DFT results

When the band of the rock of NH2 bonded to Al (the lower in wavenumber of 2 such; 2 modes per cell) at the reacting site after the step N-H* + HfCl4 → N-HfCl3* + HCl on AlN(10-10), with one NH2 on each top Al and one H on each top N (0.9 nm² cell) is calculated with PBEsol (remark: the product may have lower forms; less sure, as it couples to atoms that were held), the harmonic wavenumber (intensity-weighted mean) is 674 cm-1. We ran r2SCAN on the H-vacancy pair (H_i–v_Ge) in quartz-type germanium dioxide (charge 0, C1 symmetry, local vibrational mode: the highest of 4, mainly a stretch of O-H) and found that its harmonic wavenumber is 3661 cm-1, its harmonic wavenumber (D in place of the defect's H) is 2666 cm-1 and its harmonic wavenumber (¹⁸O in place of ¹⁶O at an O 0.97 Å from the defect's H) is 3649 cm-1.